{"compound": "CrN3NbTi", "space_group": "No. 164", "system": "P-3m1 atomic arrangement with 0% mixed pairs", "method": "PET-OMat-S (machine-learned potential)", "ΔE vs. P3m1 order [meV/atom]": 7.563}
{"compound": "ordered ZrS0.5Se1.5", "space_group": "No. 164", "system": "P-3m1 atomic arrangement with 12% mixed pairs", "method": "PET-OMat-S (machine-learned potential)", "remark": "doubtful: it includes the strain energy of another functional's geometry", "ΔE vs. P3m1 order [meV/atom]": -0.562}